{"compound": "polar o-phase of ZrO2 (Pca2₁)", "system": "(111) thin film under +1% biaxial strain", "method": "r2SCAN", "remark": "not checked against measurements", "average clamped static dielectric constant": 27.0, "out-of-plane static dielectric constant at fixed strain": 26.4, "tr(ε_∞)/3": 5.04, "static dielectric constant along the long a axis at fixed strain": 22.4, "ε_b at fixed strain (static)": 29.6, "clamped static relative permittivity along the polar axis c": 29.2}
{"compound": "β-Si3N4(0001) surface terminated with 6.0 OH nm⁻² and 6.0 NH nm⁻²", "system": "reaction O-[C4H12NSi]* + MoCl5 → O-MoCl4* + [C4H12NSi]Cl at a full inhibitor layer of bis(dimethylamino)dimethylsilane (bound by SiMe2(NMe2)2 + H* → SiC4H12N* + C2H7N; 2.0 per nm²), cell footprint 1.50 nm²", "method": "r2SCAN+rVV10", "remark": "an unconfirmed saddle; the slab has a lower form", "net Bader charge of the reacting Cl atom at the TS [e]": -0.63}
{"compound": "the aqueous half-reaction [IrCl(H2O)5]³⁺ + e⁻ ⇌ [IrCl(H2O)5]²⁺", "method": "PBE0-D3(BJ)/SMD//B3LYP-D4 with no outer waters and a literature proton hydration energy", "remark": "the same calculation in ωB97M-V/SMD missed its lab check; the method's mean absolute error on like measurements is 0.38 V; a structure keeps a stray imaginary mode", "standard reduction potential vs. SHE [V]": 2.63}
{"compound": "CH3 on clean Mo(110)", "system": "undissociated, 0.89 molecules/nm²", "method": "r2SCAN+rVV10", "q_ads (Bader, net) [e]": -0.55, "change in work function on adsorption (ΔΦ) [eV]": -0.28, "size of the Hirshfeld-partitioned spin moment on the adsorbed species [μB]": 0.00}
{"compound": "Ca5 Pt2", "space_group": "C2/c", "system": "crystal structure from r²SCAN, cell edges b, c, a in order of increasing length", "method": "r2SCAN+SOC + Boltzmann transport with a constant relaxation time", "remark": "the same calculation in r2SCAN missed its lab check on Hall coefficients for a constant mean free path", "ordinary ⟨R_H⟩ (295 K, B → 0, orientation average) [×10⁻¹⁰ m³/C]": -1.43}
{"compound": "underdense amorphous InGaZnO4 of density 5.24 g/cm³", "system": "nearest metal to an H on metal at an O vacancy holding one H (charge -1; with two electrons trapped on metals)", "method": "LAK ΔSCF on r2SCAN geometries", "remark": "not checked against measurements; a learned potential made the glass; without the cell's charged background, about 0.2 eV higher per unit of positive charge; some sites may ionize in a larger cell; some sites include a lasting rearrangement of the glass; most sites are probably less stable than at charge +1", "mean Ga 2p core-level binding-energy shift over 15 Ga sites (relative to the Ga mean in the defect-free film) [eV]": -0.02, "lowest Ga 2p chemical shift from the mean gallium binding energy in the defect-free film (15 sites where the atom is gallium) [eV]": -0.51, "ΔBE(Ga 2p) relative to the Ga mean in the defect-free film (max of 15 Ga sites) [eV]": 0.52, "average Ga 2p BE shift for the 12 sites with 3 O and 1 H nearest neighbors (vs. the Ga mean in the defect-free film) [eV]": 0.02, "average Ga 2p BE shift for the 3 sites with 4 O and 1 H nearest neighbors (vs. the Ga mean in the defect-free film) [eV]": -0.17}
{"compound": "W", "space_group": "Im-3m", "system": "freestanding 0.9 nm thick membrane with (110) surface orientation, made, number of atomic layers: 4, T: 300 K, transport axis: [001]", "method": "PBEsol on rescaled r2SCAN geometries", "remark": "not checked against measurements", "width-normalized ballistic conductance at ΔE_F = -0.2 eV [G₀/nm]": 16.5, "width-normalized ballistic conductance at ΔE_F = -0.1 eV [G₀/nm]": 16.7, "width-normalized ballistic conductance at ΔE_F = +0.1 eV [G₀/nm]": 17.1, "width-normalized ballistic conductance at ΔE_F = +0.2 eV [G₀/nm]": 18.0}
{"compound": "gas-phase reaction SiH2I2 + NH3 → SiH2I(NH2) + HI", "method": "transition-state theory on PBE0-D3(BJ)", "remark": "not checked against measurements; the saddle lies below the separated products; the barrier from the reactants' complex may be much higher", "log10(k_obs/s⁻¹) under pseudo-first-order conditions, 100 Pa co-reactant, 200 °C": 1.7, "log10(k_obs/s⁻¹) under pseudo-first-order conditions, 100 Pa co-reactant, 300 °C": 1.8, "log10(k_obs/s⁻¹) under pseudo-first-order conditions, 100 Pa co-reactant, 400 °C": 2.0}
{"compound": "amorphous In-Ga oxide (In:Ga = 1:2)", "system": "O atom (bonded to 3 Ga; 2.81 Å from the defect) at an O vacancy holding two H (charge 0; as two H on metals; the missing O was bonded to 1 In and 2 Ga; nearest metals Ga at 1.9 Å, In at 2.4 Å, In at 3.1 Å, Ga at 3.3 Å and Ga at 3.4 Å)", "method": "r2SCAN", "remark": "not checked against measurements; a learned potential made the glass; includes a lasting rearrangement of the glass; with the core hole its sign may differ", "initial-state contribution to the O 1s binding energy shift from the average over O atoms in the defect-free film [eV]": 0.29, "initial-state oxygen 1s core-electron binding energy minus that of the same atom without the defect [eV]": -0.09}
{"compound": "gaseous NiBr⁺", "system": "triplet, cation of: nickel monobromide", "method": "PBE0-D3(BJ)//ωB97X-D3(BJ)", "remark": "the singlet is spin-contaminated, so the true gap is probably about twice this; a ground state's spin is unsure", "singlet energy relative to the triplet (without ZPE) [eV]": 0.44}
{"compound": "a single Ru adatom on Co(0001) under 3% of biaxial tension", "method": "RPBE", "remark": "not checked against measurements", "adatom migration barrier for hopping in the most favorable direction [eV]": 0.120}
{"compound": "elementary step SiBr3CH3* → SiBr3* + CH3* over the Si termination of hexagonal MoSi2(10-11)", "method": "RPBE//rev-vdW-DF2", "remark": "the reactant is unbound in this method, so this means little", "activation energy (E_a) relative to the adsorbed reactant state [eV]": 1.77}
{"compound": "CCCCO* → CCC* + CO* on Ru(10-11)", "method": "rev-vdW-DF2", "remark": "this method missed its lab check", "activation energy (E_a) relative to the adsorbed reactant state [eV]": 0.41}
{"compound": "a-HfO2 (6.7 OH/nm²)", "system": "reaction [C6H6N]* + Ru(tmm)(CO)3 → [C6H6N]Ru(tmm)(CO)2* + CO (Ru(tmm)(CO)3 = tricarbonyl(trimethylenemethane)ruthenium) at a full inhibitor layer of aniline (bound by aniline + OH* → C6H6N* + H2O; 4.2 per nm²), less one molecule per cell,, 1.19 nm² supercell, gas pressure 10 Pa", "method": "transition-state theory on r2SCAN+rVV10", "remark": "not checked against measurements; from a constrained structure, not a true saddle; one patch of a glass that a learned potential made; with estimated vibrations", "log10(r_net / s⁻¹) per site at 150 °C, competing reactions neglected": -24.4, "log10(r_net / s⁻¹) per site at 250 °C, competing reactions neglected": -19.8, "log10(r_net / s⁻¹) per site at 350 °C, competing reactions neglected": -16.7}
{"compound": "reaction Mo((CH3)3CN)(NH3)* → Mo((CH3)3CN)* + NH3* on Mo/N-terminated β-Mo2N(001)", "method": "r2SCAN+rVV10//rev-vdW-DF2", "remark": "the same calculation in rev-vdW-DF2 missed its lab check", "activation energy (E_a) relative to the adsorbed reactant state [eV]": 0.73}
{"compound": "polar Pca2₁ ZrO2 with cation-site fractions of 3.12% Al and 3.12% Ta", "system": "0 GPa, Zr30AlTaO64 quasirandom supercell, single configuration", "method": "PBEsol", "remark": "not checked against measurements", "bulk modulus (Voigt–Reuss–Hill average) [GPa]": 200, "G_VRH [GPa]": 100}
{"compound": "amorphous Zr2Al2O7", "system": "reaction Al-O + NH3 → Al-NH2 + H-O of one molecule with one Al-O bond, at one 1.78 Å bond picked as typical, with the attacked Al bonded to 5 O, and the leaving O to 2 Al and 1 Zr at angles of 95° and 136° to the bond", "method": "r2SCAN on r2SCAN+rVV10 geometries", "remark": "barely checked against measurements; a learned potential made the glass; other bonds change too; probably about 0.2 eV too low, to judge by coupled cluster on molecules; the search is unsure in glasses with a metal; the attacked bond doesn't fully break; includes a lasting rearrangement of the glass", "transition-state energy relative to the gas-phase molecule and pristine glass [eV]": 2.93}
{"compound": "amorphous In-Ga oxide (In:Ga = 3:1)", "system": "In atom (bonded to 5 O; to 6 O without the defect; 2.45 Å from the defect) at an O vacancy (charge +2; the missing O was bonded to 2 In and 1 Ga; nearest metals In at 2.4 Å, In at 2.5 Å, Ga at 3.0 Å, In at 3.2 Å and Ga at 3.4 Å)", "method": "r2SCAN", "remark": "not checked against measurements; a learned potential made the glass; without the cell's charged background, about 0.2 eV higher per unit of positive charge; with the core hole its sign may differ", "initial-state contribution to the In 1s binding energy shift from the average over In atoms in the defect-free film [eV]": 0.65, "initial-state indium 1s core-electron binding energy minus that of the same atom without the defect [eV]": 0.49}
{"compound": "wurtzite Al0.67Sc0.33N(0001) slab between two TiN(001) contacts held at equal potential", "system": "single-domain film of 8 cation layers, zigzag-chain ordering of the minority cation, abrupt interfaces, rocksalt TiN coherently strained to the film", "method": "LDA on r2SCAN+rVV10 geometries", "remark": "not checked against measurements; the electrode is strained by up to 5.6%; a band edge is near the Fermi level in r2SCAN+rVV10, so carriers may spill into the film", "out-of-plane internal field E_int in the film (positive if parallel to the polarization) [MV/cm]": -5.5}
{"compound": "thermal ALD of CoSi on Co/Si-terminated CoSi(100) from Co(Me-amd)2, then SiH3Cl", "system": "doses: 10 Pa for 2 s then 100 Pa for 10 s, with 5 s purges, Me-amd: N,N'-dimethylacetamidinate", "method": "a mean-field microkinetic model on rev-vdW-DF2 (worse than guessing on published processes)", "remark": "this model missed its lab check; growth from the precursor alone may be false; the precursor already loosens a ligand as it lands; the model has no sink for the precursor's carbon, so any that stays limits growth; by-products leave only because the model's crowding weakens their binding; unlimited, CVD-like growth from an endless supply of gas, off the film's composition, with solid C favoured", "net per-cycle Co growth at 100 °C [atoms/nm²]": 2.2, "net per-cycle Si growth at 100 °C [atoms/nm²]": 4.5, "net per-cycle Co growth at 300 °C [atoms/nm²]": 17000, "net per-cycle Si growth at 300 °C [atoms/nm²]": 34000, "net per-cycle Co growth at 400 °C [atoms/nm²]": 72000, "net per-cycle Si growth at 400 °C [atoms/nm²]": 140000}
{"compound": "gas-phase conversion of SiCl(CH3)3 to SiCl(CH3)2(OCHO) via protonolysis by HCOOH with release of CH4", "method": "ωB97X-D3(BJ)", "length of the new silicon–oxygen bond in the first reaction product [Å]": 1.70, "Mayer bond order of the new Si-O bond in the first product": 1.03, "q_Si (Hirshfeld, product 1) [e]": 0.44, "d(H–C) of the new bond in the second product [Å]": 1.10, "H–C Mayer bond order in the second product (new bond)": 1.00}
{"compound": "zinc-blende GaAs", "space_group": "F-43m", "system": "Si on Ga's site next to a vacancy of As, net spin 1 μB at charge +1 and 0 μB at charge 0", "method": "DD-r2SCAN", "remark": "one charge is never the lowest (negative U)", "(+1/0) level relative to the valence band maximum [eV]": 0.34, "donor ionization energy (+1/0) [eV]": 1.01}
{"compound": "a-InZnO (In:Zn = 2:1)", "system": "In atom (bonded to 5 O at 2.06 to 2.23 Å), pristine structure from quench run 2", "method": "HSE06 on r2SCAN geometries", "remark": "such values missed their lab check, which had only other elements; a learned potential made the glass", "¹¹⁵In NQCC (C_Q) [MHz]": 238}
{"compound": "aqueous conversion of [Ta(C4H2O4)(OH)3(H2O)] (octahedral, singlet, ligand bound by 2 carboxyl O) to [Ta(C4H2O4)(OH)3(H2O)2] (octahedral, singlet, ligand bound by 1 carboxyl O)", "system": "balanced by liquid water; ligand, in any protonation state: maleate", "method": "PBE0-D3(BJ)/SMD//B3LYP-D4 with no outer waters", "remark": "not checked against measurements", "standard Gibbs energy change at 25 °C [kJ/mol]": 16.9}
{"compound": "aqueous deprotonation reaction [Hg(OH)(H2O)2]⁺ → [Hg(OH)2(H2O)] + H⁺", "method": "PBE0-D3(BJ)/SMD//B3LYP-D4 with no outer waters and a literature proton hydration energy", "remark": "the same calculation in ωB97M-V/SMD missed its lab check; the method's mean absolute error on like measurements is 4.1 log units", "−log₁₀ K_a (T = 25 °C)": -1.0}
{"compound": "a-InGaO (In:Ga = 1:5)", "system": "Ga atom (neighbours O at 1.91, 1.92, 2.02, 2.09 and 2.25 Å; H at 1.66 Å; nearest metal Ga at 3.02 Å; 1.66 Å from the defect) at interstitial H (charge -1; as H on metal; nearest metals Ga at 1.7 Å, In at 2.3 Å, Ga at 2.5 Å, In at 2.8 Å and In at 3.1 Å)", "method": "HSE06 ΔSCF on r2SCAN geometries", "remark": "not checked against measurements; a learned potential made the glass; usually not the lowest form at this charge; without the cell's charged background, about 0.2 eV higher per unit of positive charge", "Ga 2p core-level binding energy shift relative to the Ga average in the defect-free film [eV]": -0.60}
{"compound": "wurtzite ZnO (10-10) slab model (space group P63mc, 6 cation layers, no substrate)", "system": "2×1 lateral supercell (A = 34 Å²), top and bottom surfaces each carrying 3 H2O", "method": "r2SCAN+rVV10", "remark": "not checked against measurements; some molecules are loosely bound and turn easily; sensitive to the arrangement of H; the k-mesh can miss a band edge", "ionization energy averaged over both surfaces [eV]": 6.17, "electron affinity averaged over both surfaces [eV]": 4.62, "theoretical energy band gap (counting any surface states) [eV]": 1.55}
{"compound": "gaseous AlCl2(OSiH3)", "method": "PBE0-D3(BJ)", "interatomic distance between the central aluminum atom and the chlorine atom of the ligand [Å]": 2.071, "interatomic distance between the central aluminum atom and the oxygen atom of the ligand [Å]": 1.659, "q(Al) of the central atom, IAO [e]": 1.21, "Bader charge of the central Al atom [e]": 2.46}
{"compound": "methylated amorphous SiO2 with 2.8 × 10¹⁴ Si-CH3/cm² and 1.4 × 10¹⁴ OH/cm² (SiOCH model)", "system": "MoO2Br2 adsorbed, cell footprint 1.45 nm²", "method": "transition-state theory on optB88-vdW//r2SCAN+rVV10", "remark": "not checked against measurements; one patch of a glass that a learned potential made; the slab may have a lower form", "activation energy for molecular desorption from the Arrhenius equation at 250 °C [eV]": 0.74, "log10 k_des (k_des in s⁻¹) for desorption of the intact molecule at 150 °C": 8.6, "log10 k_des (k_des in s⁻¹) for desorption of the intact molecule at 250 °C": 10.3, "log10 k_des (k_des in s⁻¹) for desorption of the intact molecule at 350 °C": 11.4, "log10 k_des (k_des in s⁻¹) for desorption of the intact molecule at 450 °C": 12.2}
{"compound": "Al(111) slab, initially bare, with S surface coverage of 14.5 atoms per square nanometre", "system": "removal of one surface atom as Al(g), simulation cell with a 0.83 nm² cross-section parallel to the surface", "method": "rev-vdW-DF2//r2SCAN+rVV10", "remark": "not checked against measurements; a rebuilt layer, which a real surface needn't reach; an upper bound", "lowest removal energy found among the sites, with any ligands supplied by the surface [eV]": 3.60}
{"compound": "Cu", "space_group": "Fm-3m", "system": "diffusion of interstitial O, rate-limiting transition state for 3D diffusion, O adjacent to 4 Cu", "method": "r2SCAN", "QTAIM atomic charge q(O) [e]": -1.06, "QTAIM atomic basin volume of O [Å3]": 8.7}
{"compound": "Al1 Ru1", "space_group": "Pm-3m", "system": "shear plane (110), shear direction [001], constant isotropic confining pressure 4 GPa, all other stresses relaxed, stress and strain zeroed after pressurization", "method": "r2SCAN", "remark": "not checked against measurements; run without spin, though a magnetic state lies lower at the highest stress; in r2SCAN an instability sets in before the peak", "theoretical strength in shear τ_th (first local maximum of the Cauchy stress) [GPa]": 20.0, "engineering shear strain at peak shear stress [%]": 24.5}